Within DFT-r2SCAN, a Ga atom (bonded to 5 O; to 4 O without the defect; 3.18 Å from the defect) at an O vacancy (charge +2; the missing O was bonded to 3 Ga; nearest metals Ga at 2.4 Å, Ga at 2.8 Å, Ga at 2.9 Å, Ga at 3.2 Å and Ga at 3.3 Å) in non-crystalline In–Ga–Zn oxide with [In]:[Ga]:[Zn] = 1:4:1 (remark: not checked against measurements; a learned potential made the glass; includes a lasting rearrangement of the glass; without the cell's charged background, about 0.2 eV higher per unit of positive charge; with the core hole its sign may differ) is found to have an initial-state contribution to the Ga 1s binding energy shift from the average over Ga atoms in the defect-free film of 0.21 eV and an initial-state ΔBE(Ga 1s) vs. the same atom without the defect of 0.03 eV.
Within DFT-r2SCAN, a Ga atom (with a share of the trapped electrons; neighbours O at 1.90, 1.90, 2.23 and 2.30 Å; nearest metal Ga at 2.62 Å; 1.48 Å from the defect) at an O vacancy (charge 0; the missing O was bonded to 2 Ga and 1 Zn; nearest metals Ga at 1.5 Å, Ga at 1.5 Å, Zn at 2.3 Å, Ga at 2.9 Å and Ga at 3.3 Å) in non-crystalline Ga-Zn oxide of metal composition Ga:Zn = 2:1 (remark: not checked against measurements; a learned potential made the glass; with the core hole its sign may differ) is found to have an initial-state contribution to the Ga 1s binding energy shift from the average over Ga atoms in the defect-free film of 0.56 eV and an initial-state ΔBE(Ga 1s) vs. the same atom without the defect of 0.52 eV.